Simulation summary

Compound; Space group; System; Functional; Remark; Result
Mg3YZn3; P6_3/m, hexagonal; -; PBEsol; without LO-TO splitting; highest Γ-point phonon frequency 263 cm⁻¹
Y6GeTe3Se2; C2/m; -; PBEsol; -; "DOS within ~0.4 eV of EF 0.404 states/eV per atom; Voigt–Reuss–Hill shear modulus 40.78 GPa; aggregate Young's modulus Y (VRH) 103.0 GPa; ν_VRH 0.262; polycrystalline longitudinal elastic wave velocity vl 4.543 km s⁻¹; transverse wave speed cT in a polycrystalline solid 2.578 km s⁻¹"
B3N2P; I-4m2, tetragonal; (100)-oriented surface, 8.3 Å thick layer; PBEsol; -; work function Φ 4.53 eV
KLiS; P6_3/mmc, hexagonal; (11-20)-oriented surface, 6.2 Å thick layer; HSE06; -; EA 1.78 eV
monoclinic TaTe2; C2/m, monoclinic; La_Ta (site 1 of 2), sublattice concentration 1/9; rVV10; -; substitution energy -1.04 eV
Ba2NH; P-3m1, trigonal; -; RS-DDH; -; calculated band gap 2.56 eV
Au2ZnAgPd4In4; Cm, monoclinic; -; r2SCAN; -; "mean Ag–neighbor distance (14 nearest neighbors) 3.048 Å; mean Zn–neighbor distance (14 nearest neighbors) 3.016 Å"
CaCu4Si3; P4/mmm, tetragonal; Bi_Si (5-fold site), sublattice concentration 1/12; HSE06; -; DOS within ~0.4 eV of EF 0.270 states/eV per atom